DFT results

With DFT (r2SCAN), we obtain for Pd6Au5Zn (No. 65) (remark: metallic, and in good metals electrons carry most of the heat) a bulk over shear modulus of 4.49, a longitudinal sound speed of 3.80 km/s, a transverse sound speed of 1.58 km/s, a mean sound speed of 1.78 km/s, a Debye temperature of 211 K and a minimum lattice thermal conductivity of 0.61 W/(m K).